According to r²SCAN, an O atom (bonded to 2 In and 3 Zn; 3.54 Å from the defect) at an O vacancy holding one H (charge -1; as H on metal; the missing O was bonded to 1 In, 1 Ga and 1 Zn; nearest metals Ga at 1.8 Å, Zn at 1.9 Å, In at 2.6 Å, Ga at 2.8 Å and Ga at 3.4 Å) in low-density amorphous structure of InGaZnO4 at 5.53 grams per cubic centimetre (remark: such values missed their lab check; a learned potential made the glass; metals trap two of the electrons, and in HSE06 such forms are almost never as stable as charge +1) has a ¹⁷O QCC (C_Q) of -1.40 MHz and an asymmetry parameter η of the electric field gradient tensor of 0.47.
At the HSE06-D3(BJ)//r²SCAN+rVV10 level, the reaction Cl(g) + H* → HCl(g) (abstraction by a radical) at a surface Si atom at a step's edge on H-terminated Si(001)-(2×1) with nonrebonded SB steps (lateral cell area of 4.73 nm²) (remark: r2SCAN+rVV10 missed its lab check on barriers; a barrierless path may exist; an electron probably moves on adsorption; other bonds change too; the surface has already gained unpaired spins) shows an E_a from the adsorbed state of 1.13 eV.
At the HSE06 level, Cr substituting for N in free-standing single-layer h-BN (remark: depends on the cell's size; a hybrid suits the metal reservoir poorly; a lower bound, as the guest's own compounds aren't counted; not checked against measurements) shows an E_f (q = 0, B-rich, μ_Cr = μ(bcc Cr)) of 6.68 eV and an E_f (q = 0, N-rich, μ_Cr = μ(bcc Cr)) of 9.35 eV.
At the CCSD(T)//ωB97X-D3(BJ) level, the gas-phase dissociative ionization e⁻ + RuCpCl → RuCl⁺ + Cp + 2 e⁻ (remark: not checked against measurements; some of this molecule's thresholds have a large triples correction) shows an E_th (thermochemical, 0 K) of 12.96 eV.
According to PBEsol on r²SCAN+rVV10 geometries, an associated pair of B-on-Al and Sc-on-Al defects in wurtzite AlN, located at the 180° domain wall with wall plane (10-10) ({10-10} inversion domain boundary, IDB* structure, charge state q = 0, defect at (0.333, 0.667, 0) and (-0.333, 0.333, -0.5) in fractions of the nonpolar parent cell, defect coverage one per 93 Å²) (remark: not checked against measurements) has a defect–domain-wall binding energy (positive = attractive) of 0.124 eV and an abs(E_domain 1 − E_domain 2) of the defect of 0.077 eV.
At the HSE06 on r²SCAN geometries level, a Ga atom (neighbours O at 1.87, 1.88 and 1.92 Å; H at 1.54 Å; nearest metal In at 2.93 Å; 1.54 Å from the defect) at an O vacancy holding two H (charge 0; as two H on metals; the missing O was bonded to 1 In and 2 Ga; nearest metals Ga at 1.9 Å, In at 2.4 Å, In at 3.1 Å, Ga at 3.3 Å and Ga at 3.4 Å) in a-In-Ga-O (cation ratio In:Ga = 1:2) (remark: such values missed their lab check; a learned potential made the glass; includes a lasting rearrangement of the glass) shows a ⁷¹Ga C_Q of -34.2 MHz and an asymmetry parameter η of the electric field gradient tensor of 0.46.
At the HSE06 level, P21/c Hf0.5Zr0.5O2 with 12.5% of the cations replaced by Lu and 12.5% by Ta (fully relaxed, single Hf12Zr12Lu4Ta4O64 SQS) shows a ⟨ε^S⟩, static relative permittivity of 18.7, an ε_min^S (static, smallest principal value) of 15.5, an intermediate principal static dielectric constant at constant strain of 19.3 and a highest principal component of the static clamped-strain permittivity of 21.2.
At the LDA on r²SCAN+rVV10 geometries level, a shorted metal-ferroelectric-metal structure of Pca2_1 Hf0.5Zr0.5O2(001) with Ti-terminated TiN(111) as top and bottom electrodes (8 cation planes thick, ordered alloy, rock-salt TiN strained to fit the film, abrupt single-domain model, polarization counted from cubic fluorite, with 1 O removed for each outermost cation at its top interface, polarized toward the top interface) (remark: the same calculation in HSE06 missed its lab check; a band edge is near the Fermi level in r2SCAN+rVV10, so carriers may spill into the film) shows an electron Schottky barrier height with polarization pointing away from the interface of 0.66 eV, a conduction-band offset from the electrode Fermi level (P toward the interface) of 0.19 eV, a p-type SBH (polarization away from the interface) of 3.30 eV and a p-type SBH (polarization into the interface) of 3.77 eV.
According to HSE06-D3(BJ)//r²SCAN+rVV10 with a ωB97M-V cluster correction, the reaction Si-H* + MoO2Cl2 → Si-MoO2Cl* + HCl (ligand exchange on a hydrogen-ended surface) on Si(100)-(2×1), with one H on each dimer atom (1.18 nm² cell) (remark: not checked against measurements) has a ΔE_ads before reaction (negative if bound) of -0.60 eV, an energy of the separated products relative to the separated reactants of 0.41 eV, an energy change from separated reactants to products still adsorbed on the surface of 0.15 eV and a product desorption energy of 0.25 eV.
According to ωB97M-V/SMD//B3LYP-D4, hydrolytic cleavage of the silicon–germanium bond of the SiGe model compound SiH2(GeH3)-GeH3 facilitated by aqueous NH3 (with 3 extra explicit water molecules and 1 M etchant, via an associative route other than the lowest route identified) (remark: this method missed its lab check; rough, as a constrained structure stands in for a saddle; ωB97M-V's barriers for Ge and SiGe are far above those from measured etch rates) has an overall free-energy barrier ΔG‡ (25 °C, largest climb from the reactants or any earlier minimum) of 82.4 kJ mol⁻¹.
According to rev-vdW-DF2, the reaction NH2* + O* → NH* + OH* on Mo/N-terminated β-Mo2N(001) (remark: not checked against measurements) has a ΔE_r (each adsorbed species calculated separately) of 0.08 eV.
At the RPBE at r²SCAN's lattice level, a complex of W at the Hf position and Si at the Hf position (W_Hf–Si_Hf) in baddeleyite-type HfO2 (charge +2, C1 symmetry, local vibrational mode: the highest of 2, mainly a stretch of O-Si) (remark: its lab check passed, but had no case like this) shows a wave number within the harmonic approximation of 936 cm-1.
At the r²SCAN level, Ta on Hf's site next to interstitial H in HfZrO4 (space group Pc) (polar orthorhombic phase, Hf and Zr in alternate (001) planes, charge -2, C1 symmetry, atom: the defect's H, with 1 Ta, 4 O, 1 Hf and 1 Zr as neighbours) shows an Einstein frequency along the stiffest axis (all other atoms fixed) of 1839 cm-1, a second-highest vibrational wavenumber from the single-atom partial Hessian (all other atoms frozen) of 1325 cm-1 and a single-atom vibrational frequency in the softest direction with all other atoms frozen of 819 cm-1.
At the r²SCAN on r²SCAN+rVV10 geometries level, a surface Ru atom (bonded to H and 9 Ru, and to 2 B of the adsorbate; 1.1 Å below the adsorbate-free surface's top heavy atom) beside reacted B2H6 (split into B2H5 (on Ru) and H (on Ru)) on Ru(0001), with a quarter layer of O in hcp hollows (2×2) (coverage 0.99 per nm²) (remark: other products may be lower) shows a Bader effective charge of ruthenium in the ground state of -0.02 e and a Ru Bader charge (core-hole state, incl. hole charge) of -0.35 e.
At the LAK on r²SCAN geometries level, an O atom (bonded to 4 Zn; 3.36 Å from the defect) at interstitial H (charge -1; as H on metal; nearest metals Zn at 1.7 Å, Zn at 1.8 Å, Zn at 2.4 Å, Zn at 2.6 Å and Zn at 2.6 Å) in a-InGaZnO (In:Ga:Zn = 1:1:4) (remark: such values missed their lab check; a learned potential made the glass; usually not the lowest form at this charge) shows a ¹⁷O QCC (C_Q) of -2.43 MHz.
According to HSE06+D3(BJ)//r²SCAN+rVV10, an isolated Rh adatom on single-layer MoTe2 (without surface reaction) (remark: the same calculation in r2SCAN+rVV10 missed its lab check) has an energy released on adsorbing a free atom from vacuum (positive if exothermic) of 2.88 eV.